Computed values

r²SCAN shifted to the HSE06 gap + spin-orbit coupling gives RbUO3I [P21/m, no. 11] a calculated onset above band gap of 0.00 eV, an onset of direct absorption at 10 per μm of 2.47 eV, a direct absorption at 589 nm of 0.00 per μm and an efficiency of an ideal solar cell 0.5 μm thick by direct absorption of 18.2 %. r²SCAN+rVV10 shifted to the HSE06 gap gives La4N2Se3 [C2/m, no. 12] a calculated onset above band gap of 0.63 eV, an onset of direct absorption at 10 per μm of 2.87 eV, a direct absorption at 589 nm of 0.00 per μm and an efficiency of an ideal solar cell 0.5 μm thick by direct absorption of 10.6 %.